Simulation summary

We ran MACE-MPA-0 (machine-learned potential) on HfGeSi2O8 (Pmmm, orthorhombic) (remark: doubtful: the cell and its end members may not have kept one structure) and found that its mixing energy relative to GeSiO4 and HfSiO4 in the Pmmm structure is 23.01 meV/atom.